DFT results

When Fe<sub>3</sub>Ta<sub>4</sub> (P6/mmm) (ion: Ta, by: vacancy, directions: 1) is calculated with a learned potential (on structures that it relaxed and DFT didn't), the migration barrier for Ta by vacancies along the easiest path, by a learned potential is 1.14 eV.